We ran r2SCAN on BaY(PO₄)₂ in C2/m, #12 and found that its field gradient Vzz (Ba) is 12.9 ×10²¹ V/m², its field gradient's asymmetry (Ba) is 0.37, its quadrupole coupling size (Ba) is 73.8 MHz, its highest NQR line (Ba) is 37.7 MHz, its field gradient Vzz (Y) is -6.64 ×10²¹ V/m² and its field gradient's asymmetry (Y) is 0.40.
We ran r2SCAN on Y₂RuAuC in P4/mmm, #123 and found that its electrons per atom (filled shells, Y 4d) is 2.0, its band centre from the Fermi level (filled shells, Y 4d) is -2.56 eV, its electrons per atom (filled shells, Ru 4d) is 7.2, its band centre from the Fermi level (filled shells, Ru 4d) is -2.35 eV, its electrons per atom (filled shells, Au 5d) is 9.6 and its band centre from the Fermi level (filled shells, Au 5d) is -4.63 eV.